When Na$_3$TlBr$_6$ [P2$_1$/c, No. 14] is calculated with HSE, the theoretical band-gap energy is 2.69 eV.